Computed values

At the r²SCAN level, an In atom (with a share of the trapped electrons; neighbours O at 2.09, 2.14, 2.15 and 2.44 Å; nearest metal In at 2.86 Å; 2.17 Å from the defect) at an O vacancy (charge 0; the missing O was bonded to 2 In and 1 Ga; nearest metals In at 1.0 Å, In at 2.2 Å, Ga at 2.9 Å, Ga at 3.4 Å and Zn at 3.7 Å) in a-InGaZnO$_4$ model prepared by cooling at 270 K/ps (remark: not checked against measurements; a learned potential made the glass; the structure isn't a minimum in HSE06; with the core hole its sign may differ) shows an initial-state In 1s binding-energy shift (relative to its element's mean in the defect-free film) of -0.01 eV and an initial-state In 1s binding-energy shift (relative to the same atom without the defect) of 0.25 eV.